First-principles data

zinc-blende HgSe (F-43m, cubic), under biaxial strain of +1.2% in the (111) plane; DFT-PBEsol; strain energy per atom: 2.034 meV per atom; average in-plane stress (σxx + σyy)/2 (tensile > 0): 1.000 GPa
Ga4N3As (P3m1), -3% uniaxial strain along [1-100]; GFN1-xTB (tight binding); strain energy per atom: 4.707 meV per atom; uniaxial stress σ (positive in tension): -3.270 GPa